ZrS3(170) (space group Cmcm, orthorhombic), S-terminated, with S, S, Zr, S and Zr beneath by r2SCAN+rVV10 → E_surf 0.29 J/m2
Ag2Cr2GeS6(001) (space group C2/m, monoclinic), terminated by half a plane of Ag, with 3 S beneath by r²SCAN → E_surf 0.54 J/m2